formula & space group & functional & formation energy [eV atom⁻¹] \\
\hline
Ga4Sb3P & P-43m & MACE-MPA-0 (machine-learned potential) & -0.2 \\
CoRuSi$_4$ & P4/mmm & MACE-MPA-0 (machine-learned potential) & -0.4 \\